Calculations on AgGaGeSe4 (I-4) with hybrid DFT (HSE06) yield a Debye temperature from elastic constants of 212.2 K.

With BEEF-vdW, we obtain for Ir3Cu (P4/mmm) a Debye temperature from elastic constants of 375.9 K.

With DFT (PBEsol), we obtain for Ga<sub>5</sub>N<sub>4</sub>As (I-4m2, No. 119) a Debye temperature from elastic constants of 477.2 K.

With hybrid DFT (HSE06), we obtain for Zr<sub>3</sub>MoIr<sub>2</sub> (Cmmm, No. 65) a Debye temperature from elastic constants of 343.7 K.

Calculations on TaNb2Au6Al3 (Cmmm) with DFT (PBEsol) yield a Debye temperature from elastic constants of 260.7 K.

Calculations on ZrTi<sub>2</sub>Pd<sub>3</sub>Si<sub>3</sub> (P3m1, No. 156) with DFT (PBEsol) yield a Debye temperature from elastic constants of 401.4 K.

Calculations on SiO<sub>2</sub> (C222<sub>1</sub>, No. 20) (at 4 gigapascals) with DFT (PBEsol) yield a Debye temperature from elastic constants of 409.6 K. When SiO2 (quartz, P3121) at ambient pressure is measured, the Debye temperature is 570 K (298 K, from elastic constants, from room-temperature elastic constants).

With PET-OMat-S (machine-learned potential), we obtain for In<sub>2</sub>GaP<sub>2</sub>As (Cm, No. 8) a Debye temperature from elastic constants of 295.3 K.